DFT results

We ran PBEsol+D3 on rhombohedral Sn2RbN3O12 in R-3 and found that its computed band-gap energy is 2.48 eV. When monoclinic Mo2W3N5 in Cm ((100)-plane biaxial strain: +0.5%) is calculated with DFT (r2SCAN), the computed band-gap energy is 0.00 eV. When tetragonal Mg2HgSeTe2 in I-4m2 (in the HgCd2SeTe2 lattice) is calculated with HSE03, the computed band-gap energy is 1.14 eV. We ran DFT (r2SCAN) on hexagonal sodium antimonide and found that its computed band-gap energy is 0.99 eV. Experimentally, Na3Sb (P63/mmc) has a band gap of 1.1 eV (hexagonal, n-type photocathode). We ran DFT (PBEsol) on orthorhombic NiCu4La in Cmmm ((001)-plane biaxial strain: -2%) and found that its computed band-gap energy is 0.00 eV. When trigonal NiAgCo in P3m1 (-2.25% uniaxial deformation along [0001]) is calculated with DFT (r2SCAN) (remark: doubtful), the computed band-gap energy is 0.00 eV. When tetragonal Al2BiLuO6 in P4/mmm is calculated with HSE06@PBE, the computed band-gap energy is 4.40 eV. When tetragonal InCu2ScS4 in I-4 ((100)-plane biaxial strain: -0.75%) is calculated with DFT (PBEsol), the computed band-gap energy is 1.15 eV. When orthorhombic CdNiO4 in Imma (at 6 GPa) is calculated with DFT (LDA), the computed band-gap energy is 0.00 eV. We ran r2SCAN+rVV10 on NbWSe3Te in P3m1 (-3% biaxial strain in the (0001) plane) and found that its computed band-gap energy is 0.00 eV. We ran PBE+D3(BJ) on tetragonal HgMgI4 in P-4m2 and found that its computed band-gap energy is 1.80 eV. We ran DFT (PBEsol) on rhombohedral SnMgAs2 in R3m (+1.5% uniaxial deformation along [0001]) and found that its computed band-gap energy is 0.00 eV.